DFT results

| compound | symmetry | theory | result |
|---|---|---|---|
| CuPt-ordered GaAlAs₂ (11-20) surface | - | the study of adsorption in HSE06 (starting from r²SCAN's structures) | energy of adsorption of CO from the Heyd–Scuseria–Ernzerhof (HSE06) functional -0.50 eV; energy of adsorption of NH₃ from the Heyd–Scuseria–Ernzerhof (HSE06) functional -1.51 eV; E_ads(CO) − E_ads(NH₃) (HSE06) 1.01 eV |
| BiIn₃Te₂ (110) surface | I4/mmm | the study of adsorption in HSE06 (starting from r²SCAN+rVV10's structures) | energy of adsorption of CO from the Heyd–Scuseria–Ernzerhof (HSE06) functional 0.00 eV |
| K₃Cu₃As₂ (0001) surface | R-3m | the study of adsorption in HSE06 (starting from r²SCAN's structures) | energy of adsorption of CO from the Heyd–Scuseria–Ernzerhof (HSE06) functional -0.13 eV |
| AlSiS (0001) surface | R-3m | the study of adsorption in HSE06 (starting from r²SCAN+rVV10's structures) | energy of adsorption of CO from the Heyd–Scuseria–Ernzerhof (HSE06) functional 0.01 eV |